Calculated properties

Ni4MnFe3 [I4/mmm] by LDA → enthalpy of formation 0.00 eV per atom
Ba1 Pt2 Zn2 [I4/mmm], (100) slab, film thickness 4.3 Å by HSE12s (remark: doubtful: it includes the strain energy of another functional's geometry) → surface energy 0.90 J/m²
Be1 Cd1 S4 Zn2 [R3m], N incorporated on the S sublattice (NS) (next to 1 Be and 3 Zn), sublattice concentration 1/16 by PBEsol (remark: doubtful) → net spin magnetic moment per cell 0.311 μ_B, highest spin moment of any atom 0.036 μ_B
As3 Cu1 Ni4 Y2 [P-4m2], neutral As vacancy (VAs) (4-fold site), 30-atom supercell by r2SCAN → average outward breathing displacement of the defect's nearest neighbours -0.043 Å, maximum host-atom displacement Δr_max 0.070 Å
tungsten dinitride [Fd-3m], Se incorporated on the N sublattice (SeN), sublattice concentration 1/16 by r2SCAN → mean distance between the dopant and its 2 nearest neighbours 2.449 Å, change in average atomic volume -4.575 %
sodium ozonide [Imm2], (010) slab, film thickness 16.2 Å by PBEsol → workfunction 5.38 eV
Bi1 Na2 Rb1 [Fm-3m], (110) slab, film thickness 8.5 Å by HSE06 → E_vac − E_VBM 3.28 eV
Bi2 Si1 Ti4 [I4/mcm], (101) slab, film thickness 8.9 Å by PBEsol → surface energy 1.63 J/m²